DFT results

According to RPBE, substitutional Sb on the Zn site (Sb_Zn) (site 1 of 3) in trigonal Mg₃Zn₃S₅Se in P3m1 (1 in every 12 substituted) (remark: doubtful: it includes the strain energy of another functional's geometry) has a substitutional energy of 3.08 eV.

At the RPBE level, the (11-20) surface of rhombohedral InGaAsSb in R3m (8.5 Å thick) shows an E_vac − E_VBM of 4.54 eV.

At the DFT-HSE06 level, a 2D sheet of BiSbTe₃ shows an E_vac − E_VBM of 5.55 eV.

According to HSE06@PBE, the (010) surface of orthorhombic ZnSiN2 in Pna21 (15.6 Å film) has an electron affinity χ of 3.01 eV.

At the DFT-PBEsol level, monoclinic NaLi₃C₂O₆ in C2/m shows a calculated VBM–CBM gap of 4.23 eV.

At the DFT-PBE level, the (110) surface of cubic Ti₂ReRu in Fm-3m (4.4 Å thick) shows a surface formation energy of 2.56 J/m^2.

At the PET-MAD-S 1.6+D3(BJ) (machine-learned potential) level, substitutional Pb on the Cu site (Pb_Cu) (site 2 of 2) in tetragonal Cu₂ZnSnS₄ in I-4 (1 in every 8 substituted) shows a substitutional energy of 1.44 eV.

According to DFT-r2SCAN, a neutral vacancy on the Sb sublattice (V_Sb) (next to 2 Al and 2 Ga) in monoclinic Ga₂AlSb₃ in Cm (30-site supercell, all Δμ = 0 relative to the elemental phases) (remark: doubtful) has an E_f of 3.49 eV.

According to DFT-PBE, a (110) slab of Ni₂HgSi (thickness: approx. 8 Å, indexing: ordered cell, substitution: In for outermost Hg) has a WF of 4.48 eV.

According to DFT-PBEsol, a 2D sheet of IrRh₃As₄I₄ has a ⟨dNN⟩ of 2.536 Å, a thickness d from the bottommost to the topmost atom of 2.840 Å, a length of lattice vector a of 7.549 Å, a mean separation ⟨d⟩ between rhodium and its 3 closest neighbors of 2.410 Å and a mean separation ⟨d⟩ between iridium and its 3 closest neighbors of 2.405 Å.

According to DFT-PBE, monoclinic GaAlAsSb in Cm has a length of lattice vector a of 15.66 Å, a cell parameter along the b axis of 4.215 Å and a cell length c of 7.314 Å.

According to DFT-PBEsol, a neutral vacancy on the Te sublattice (V_Te) (site 3 of 4) in monoclinic ordered CdSe₀.₂Te₀.₈ in Cm (30-site supercell, all Δμ = 0 relative to the elemental phases) has an E_f of 2.49 eV.

According to PET-MAD-S 1.6 (machine-learned potential), the (100) surface of monoclinic NbWSi₄ in C2/m (8.0 Å thick) has a surface formation energy of 2.02 J/m^2.

At the DFT-PBEsol level, monoclinic La₃YSc₄O₁₂ in Pm shows a formation energy of -3.64 eV atom⁻¹.

At the DFT-PBE level, a (001) slab of In (roughly 13 Å in thickness, outermost In sites occupied by Zn) (remark: doubtful) shows a density of states N(E) averaged over approximately EF ± 0.2 eV of 0.403 states/eV per atom.

According to DFT-PBE, substitutional Mn on the Si site (Mn_Si) in trigonal ordered Ge₀.₇₅Si₀.₂₅ in P3m1 (1 in every 9 substituted) (remark: doubtful: the moment doesn't fit the electron count, so bands are partly filled on this k-mesh) has a total magnetization of the cell of 3.5 μ_B and a largest single-site spin moment (m_max) of 3.333 μ_B.